Simulation summary

compound & symmetry & case & functional & remark & result \\
\hline
AlCr4Nb5 & #123 & - & PBEsol & - & density of states within about 0.2 eV of the Fermi energy 0.774 states/eV per atom; arithmetic mean of the Voigt and Reuss shear moduli 54.15 GPa; Young's modulus E in the Hill approximation 149.0 GPa; elastic stiffness c11 324.7 GPa; elastic stiffness c12 128.2 GPa; elastic stiffness c13 154.0 GPa \\
In8AuPd6 & #148 & - & HISS & - & density of states within about 0.4 eV of the Fermi energy 0.304 states/eV per atom \\
Re6VTa4Si & #38 & - & r²SCAN & - & volume per atom 15 Å³/atom \\
NbRb3Se3Te & #160 & Nb_Te⁰ defect, 32-atom cell, from the pure elements & vdW-DF-cx & doubtful: it includes the strain energy of another functional's geometry & ΔE_f 7.5 eV \\
Al3Ga3PSb5 & #25 & As_Sb defect (site 4 of 5), 1 in 10 & MACE-MPA-0 (machine-learned potential) & - & ΔE_sub -0.4 eV \\
Zn4AuPt3 & #123 & - & PBEsol & - & density of states within about 0.4 eV of the Fermi energy 0.246 states/eV per atom \\
Nb2TaSr4LiO12 & #139 & - & PBEsol & - & E_f -2.9 eV atom⁻¹ \\
Gd2Ni12As7 & P-6 & La substituting for Gd (18-fold site), 1 in 4 & PBEsol & - & ΔE_sub 0.3 eV \\
Mo2SeTe3 & Pm & sheet, 3 layers & optB86b-vdW & - & density of states within about 0.2 eV of the Fermi energy 0.295 states/eV per atom \\
Pt4Zr3Si4 & #71 & - & HSE06 & - & volume per atom 16 Å³/atom \\
(11-20)-oriented ScYSb2 surface & #164 & 12.6 Å film & MVS & - & density of states within about 0.2 eV of the Fermi energy 0.109 states/eV per atom \\
Sn2HfS6 & #164 & Li_i⁰ defect, 36-atom cell & HSE06+D3(BJ) & - & calculated maximum gap around the Fermi energy 1.934 eV; calculated gap between the highest occupied and lowest unoccupied levels 0.000 eV \\
anti-CdI2-type dititanium oxide & - & Pb_Ti defect, 1 in 18 & PBEsol & - & density of states within about 0.4 eV of the Fermi energy 0.459 states/eV per atom \\
Y3MgBa3Se8 & #166 & - & PBEsol & - & density of states within about 0.4 eV of the Fermi energy 0.208 states/eV per atom \\
Al8Pt4MoTaTi2 & #42 & - & PBEsol & - & E_f -0.5 eV atom⁻¹ \\
(100)-oriented Al3PAs2 surface & #36 & 11.9 Å film & PBEsol & - & E_vac − E_VBM 5.5 eV \\